DFT results

At the r²SCAN+rVV10 level, Y₄Sb₂AsSe (No. 10) shows an Y 4d projected DOS at the Fermi level (states/eV per Y atom) of 0.37, a Sb 5s projected DOS at the Fermi level (states/eV per Sb atom) of 0.002, a Sb 5p projected DOS at the Fermi level (states/eV per Sb atom) of 0.081, an As 4s projected DOS at the Fermi level (states/eV per As atom) of 0.002, an As 4p projected DOS at the Fermi level (states/eV per As atom) of 0.060 and a Se 4p projected DOS at the Fermi level (states/eV per Se atom) of 0.046. At the DFT (r2SCAN) level, AuZnGa2 (P21/m) shows an Au 5d projected DOS at the Fermi level (states/eV per Au atom) of 0.062, a Zn 3d projected DOS at the Fermi level (states/eV per Zn atom) of 0.007, a Ga 4s projected DOS at the Fermi level (states/eV per Ga atom) of 0.059 and a Ga 4p projected DOS at the Fermi level (states/eV per Ga atom) of 0.28.